Computed values

We ran PBE0-D3(BJ)//ωB97X-D3(BJ) on the gas-phase oxidative addition of SiH4 to IrCl3 to form IrH(SiH3)Cl3 (remark: the same calculation in ωB97M-V missed its lab check on activation energies; spin-contaminated; a lower saddle may exist; strong spin-orbit coupling is left out) and found that its relative enthalpy ΔH of the singlet TS in step 1 of 2 at 298 K (separated reactants as zero) is 20.3 kJ/mol.
When tantalum on the aluminum site in corundum (alumina) (charge state +2) is calculated with r2SCAN + T-matrix (remark: not checked against measurements; the defect's scattering is probably a little low; a weak resonance can come from the cell's size), the phonon-scattering resonance frequency f_res is 3.4 THz.